Computed values

- kesterite AZTS: HSE06 lattice thermal conductivity in its best direction at 300 K by the Boltzmann equation in HSE06 1.46 W/(m K), rise in the lattice thermal conductivity in HSE06 at 300 K with one isotope of each element 0.47 %
- calcite-type gallium orthoborate: HSE06 lattice thermal conductivity in its best direction at 300 K by the Boltzmann equation in HSE06 15.87 W/(m K), rise in the lattice thermal conductivity in HSE06 at 300 K with one isotope of each element 1.88 %
- hexagonal dilithium peroxide: HSE06 lattice thermal conductivity in its best direction at 300 K by the Boltzmann equation in HSE06 5.21 W/(m K)
- Al4SiO7 (space group Pmn21): HSE06 lattice thermal conductivity in its best direction at 300 K by the Boltzmann equation in HSE06 9.70 W/(m K)
- chalcopyrite CuGaTe2 (space group I-42d): HSE06 lattice thermal conductivity in its best direction at 300 K by the Boltzmann equation in HSE06 10.29 W/(m K)
- CuGa2AsTe2 (space group I-4m2): HSE06 lattice thermal conductivity in its best direction at 300 K by the Boltzmann equation in HSE06 13.80 W/(m K)
- orthorhombic magnesium germanium nitride, temperature: 300: HSE06 lattice thermal conductivity in its best direction at 300 K by the Boltzmann equation in HSE06 69.41 W/(m K), mean lattice thermal conductivity with one isotope of each element at 300 K by the Boltzmann equation in HSE06 73.82 W/(m K), share of the heat-carrying phonons' scattering that is by four-phonon collisions at 300 K by the Boltzmann equation in HSE06 2.0 %, free path beyond which half of the heat is carried at 300 K by the Boltzmann equation in HSE06 293.0 nm, lattice thermal conductivity along a at 300 K by the Boltzmann equation in HSE06 64.09 W/(m K), lattice thermal conductivity along b at 300 K by the Boltzmann equation in HSE06 67.29 W/(m K)
- Sc4In2O9 (space group P-3c1): HSE06 lattice thermal conductivity in its best direction at 300 K by the Boltzmann equation in HSE06 9.71 W/(m K)
- AgMg2InS4 (space group Cm): HSE06 lattice thermal conductivity in its best direction at 300 K by the Boltzmann equation in HSE06 3.28 W/(m K)
- defect chalcopyrite zinc gallium telluride: HSE06 lattice thermal conductivity in its best direction at 300 K by the Boltzmann equation in HSE06 5.97 W/(m K)
- delafossite copper(I) aluminate (space group R-3m): HSE06 lattice thermal conductivity in its best direction at 300 K by the Boltzmann equation in HSE06 77.10 W/(m K)
- Ca5Si2N6 (space group C2/c): HSE06 lattice thermal conductivity in its best direction at 300 K by the Boltzmann equation in HSE06 2.66 W/(m K)
- Ag2MgGeTe4 (space group I-4), temperature: 300: HSE06 lattice thermal conductivity in its best direction at 300 K by the Boltzmann equation in HSE06 1.20 W/(m K), mean lattice thermal conductivity with one isotope of each element at 300 K by the Boltzmann equation in HSE06 1.19 W/(m K), share of the heat-carrying phonons' scattering that is by four-phonon collisions at 300 K by the Boltzmann equation in HSE06 22.3 %, free path beyond which half of the heat is carried at 300 K by the Boltzmann equation in HSE06 67.8 nm, lattice thermal conductivity along a at 300 K by the Boltzmann equation in HSE06 1.17 W/(m K), lattice thermal conductivity along b at 300 K by the Boltzmann equation in HSE06 1.17 W/(m K)
- Ba2HfTiO6 (space group Fm-3m), temperature: 300: HSE06 lattice thermal conductivity in its best direction at 300 K by the Boltzmann equation in HSE06 6.58 W/(m K), mean lattice thermal conductivity with one isotope of each element at 300 K by the Boltzmann equation in HSE06 6.61 W/(m K), share of the heat-carrying phonons' scattering that is by four-phonon collisions at 300 K by the Boltzmann equation in HSE06 10.1 %, free path beyond which half of the heat is carried at 300 K by the Boltzmann equation in HSE06 11.7 nm, lattice thermal conductivity along a at 300 K by the Boltzmann equation in HSE06 6.58 W/(m K), lattice thermal conductivity along b at 300 K by the Boltzmann equation in HSE06 6.58 W/(m K)
- Mg4Te3Se (space group Pmm2), temperature: 300: HSE06 lattice thermal conductivity in its best direction at 300 K by the Boltzmann equation in HSE06 11.88 W/(m K), mean lattice thermal conductivity with one isotope of each element at 300 K by the Boltzmann equation in HSE06 11.36 W/(m K), share of the heat-carrying phonons' scattering that is by four-phonon collisions at 300 K by the Boltzmann equation in HSE06 14.5 %, free path beyond which half of the heat is carried at 300 K by the Boltzmann equation in HSE06 142.0 nm, lattice thermal conductivity along a at 300 K by the Boltzmann equation in HSE06 11.88 W/(m K), lattice thermal conductivity along b at 300 K by the Boltzmann equation in HSE06 10.19 W/(m K)
- CaAl2O4 (calcium monoaluminate) (space group Fd-3m): HSE06 lattice thermal conductivity in its best direction at 300 K by the Boltzmann equation in HSE06 8.44 W/(m K)